DFT results

r²SCAN predicts that S substituting for Ni at the Σ5 (210)[001] symmetric tilt grain boundary in CsCl-type NiAl (substituting on the most open Ni site, one solute atom per 0.73 nm²) (remark: not checked against measurements) has an energy of the segregated solute minus that of the solute on a substitutional site in bulk NiAl of -0.83 eV.

r²SCAN predicts that S substituting for Al at the coincidence interface of NiAl(110) with bcc Ta(110) (one solute atom per 0.70 nm², matched at 2:3 surface cells, rotated by 0°, Ta strained by 0.1% and 0.1%) (remark: not checked against measurements; an idealized interface, with no sites tried inside the Ta; the solute relaxes over 1 Å off that site) has an E_seg at the most stable segregation site, relative to a substitutional site in bulk NiAl (negative if bound) of -1.79 eV.

r²SCAN predicts that Si substituting for Al at the NiAl(110)/Ta-terminated WC-type TaN(0001) coincidence interface (substituting on the most compressed Al site, one solute atom per 1.51 nm², matched at 13:20 surface cells, rotated by 16.1°, TaN strained by 1.5% and -0.6%) (remark: not checked against measurements; an idealized interface, with no sites tried inside the TaN) has an energy of the segregated solute minus that of the solute on a substitutional site in bulk NiAl of -0.79 eV.